First-principles data

compound	space group	system	method	remark	result	experiment
ZrRuP	Pnma	(001) surface, 7.3 Å film	DFT (PBEsol)	-	computed energy gap 0.00 eV	bulk ZrRuP (C37, Pnma): band gap = 0 eV (a metal, no gap)
monoclinic TiTa2NbC4	P2/m	neutral titanium vacancy (V_Ti), 32-site supercell	DFT (PBEsol)	-	average nearest-neighbor outward relaxation at the defect site 0.049 Å; largest host-atom relaxation distance 0.105 Å	-
rhombohedral CdZnTeSe	R3m	-	r2SCAN meta-GGA	doubtful: it includes the strain energy of another functional's geometry	CdZnTe2–CdZnSe2 mixing energy (R3m endmembers as reference) 60.68 meV atom⁻¹	-
rhombohedral Si2CGe	R3m	neutral antisite germanium on the silicon sublattice (Ge_Si) (next to 1 C), 28-site supercell	DFT-LDA	-	density of states within about 0.4 eV of the Fermi energy 0.117 states/eV per atom	-
tetragonal germanium arsenide	I4mm	neutral germanium interstitial (Ge_i), arsenic-rich, 32 atoms/cell	PET-OMat-S (machine-learned potential)	-	energy of formation 1.77 eV	-
MgAgAs-type TiPtGe	-	germanium-site aluminum (Al_Ge), 1 of 8 replaced	MACE-MPA-0 (machine-learned potential)	-	substitutional energy -0.13 eV	-
rhombohedral CoNiSi4	R-3m	(11-20)-oriented surface, 7.6 Å thick layer	DFT (PBE)	-	average nearest-neighbour interatomic distance 2.327 Å; film thickness measured between the outermost atomic centers 5.844 Å; smallest interatomic separation 2.300 Å	-
Mg2SnSiN4	I-4	-	DFT (PBEsol)	-	me* 0.26 mₑ	-
Ge7Si	R3	neutral Ge vacancy (site 2 of 3), 32-atom cell	GFN1-xTB (tight binding)	-	density of states within about 0.4 eV of the Fermi energy 0.271 states/eV per atom	-
Si6As5P	-	atomically thin sheet	DFT-LDA	-	enthalpy of mixing from the two-dimensional end members SiP and SiAs of the same structure type 2.299 meV atom⁻¹	-
CuSnO2	P4mm	sheet, 3 layers	PBE+U	-	vacuum work function 5.22 eV	-
rhombohedral MgScAlO4	R3m	(11-20)-oriented surface, 4.9 Å thick layer	HSE06 hybrid DFT	-	computed smallest direct gap 4.721 eV	-
rhombohedral NiFe	R-3m	(11-20)-oriented surface, 4.9 Å thick layer	DFT (PBE)	-	density of states within about 0.2 eV of the Fermi energy 1.034 states/eV per atom; spin polarization near the Fermi level -65.37 %; largest atomic spin magnetic moment 3.071 μ_B	-
tetragonal Th2Al	I4/mcm	-	r2SCAN meta-GGA	-	unit cell dimension a 7.722 Å; unit-cell parameter c 5.683 Å; mass density 9.625 g/cc; average nearest-neighbour interatomic distance 3.106 Å; smallest interatomic separation 2.842 Å	a = 7.614, c = 5.857 Å (CuAl2 type), density = 9.67 g/cm³ (given as specific gravity)
hexagonal TaPbSe2	P-6m2	(11-20)-oriented surface, 5.2 Å thick layer	DFT (PBE)	-	surface energy γ 0.77 J/m²	-
monoclinic LiAgTaNbO6	C2	-	SevenNet-0 (machine-learned potential)	-	bulk modulus 74 GPa	-
orthorhombic W2MoSi6	Fmmm	(001)-oriented surface, 13.6 Å thick layer	revPBE	-	computed energy gap 0.00 eV	-
hexagonal WMoSe2Te2	P-6m2	selenium-site phosphorus (P_Se), doped with 12.5% phosphorus	rev-vdW-DF2	-	unit cell dimension a 3.413 Å; unit-cell parameter c 13.40 Å; doped-site bond distance d_avg, averaged over the 3 nearest neighbours 2.447 Å; relative variation of the volume per atom -1.516 %	-
tetragonal RuCoPtNi	P4mm	-	DFT-LDA	-	density of states within about 0.4 eV of the Fermi energy 1.352 states/eV per atom; spin polarization near the Fermi level -9.82 %; largest atomic spin magnetic moment 0.804 μ_B	-
rhombohedral Cd3Hg2S3Se2	R3m	-	r2SCAN meta-GGA	-	unit cell dimension a 4.242 Å; unit-cell parameter c 51.97 Å; mass density 6.105 g/cc; average nearest-neighbour interatomic distance 2.574 Å; smallest interatomic separation 2.542 Å	-
orthorhombic Ta2NbSi6	C222	-	DFT (PBEsol)	-	density of states within about 0.4 eV of the Fermi energy 0.316 states/eV per atom	-
rhombohedral Mg2SnGeO6	R3	-	DFT (PBEsol)	doubtful	hole eff. mass (directional harmonic avg.) 1.937 mₑ	-
orthorhombic PtPd2Ni3Si3	Amm2	-	r2SCAN meta-GGA	-	density of states within about 0.4 eV of the Fermi energy 0.230 states/eV per atom	-
trigonal MnPdAs	P31m	neutral antisite palladium on the arsenic sublattice (Pd_As) (next to 6 Mn and 3 Pd), relative to the pure elements, supercell of 27 atoms	SCAN	doubtful: it includes the strain energy of another functional's geometry	energy of formation 1.23 eV	-